First-principles data

wurtz-stannite Cu2MgSiS4
functional: r2SCAN, of the electrons alone
optical refractive index: 2.455
linear birefringence: 0.081

Mg3TeO6 (space group R3)
functional: r2SCAN, of the electrons alone, at long wavelengths
optical refractive index: 1.797
linear birefringence: 0.008

Cs5AgCl4 (space group P4/mmm)
functional: r2SCAN, of the electrons alone, at long wavelengths
optical refractive index: 1.888
linear birefringence: 0.205

K2MoO4 (space group Pnma)
functional: r2SCAN, of the electrons alone, at long wavelengths
optical refractive index: 1.598
linear birefringence: 0.015

LiLuO2 (space group R-3m)
functional: r2SCAN, of the electrons alone
optical refractive index: 1.920
linear birefringence: 0.205

TaO(AsO4) (space group P21/c)
functional: r2SCAN, of the electrons alone, at long wavelengths
optical refractive index: 1.904
linear birefringence: 0.065

NaICl4 (space group P4/mcc)
functional: r2SCAN, of the electrons alone, at long wavelengths
optical refractive index: 1.928
linear birefringence: 0.605

Nb2O5 (space group I-4)
functional: r2SCAN, of the electrons alone, at long wavelengths
optical refractive index: 2.291
linear birefringence: 0.010
experiment: Nb2O5 (B, C2/c): refractive index = 2.64 (at 632.8 nm)

BaZn2O3 (space group Cmc21)
functional: r2SCAN, of the electrons alone, at long wavelengths
optical refractive index: 1.997
linear birefringence: 0.030

Na2Dy3O(BO3)3 (space group Cm)
functional: r2SCAN, of the electrons alone, at long wavelengths
optical refractive index: 1.752
linear birefringence: 0.063

HoCuSnCl6 (space group R-3)
functional: r2SCAN, of the electrons alone, at long wavelengths
optical refractive index: 1.837
linear birefringence: 0.218

KTaB2O6 (space group Pmn21)
functional: r2SCAN, of the electrons alone, at long wavelengths
optical refractive index: 1.746
linear birefringence: 0.027